ordered Hf0.5Zr2.5N2 (C2/m, #12), temperature: 1000, phases: crystal by r²SCAN → V_cryst (AIMD, 1000 K) 14.80 Å³ per atom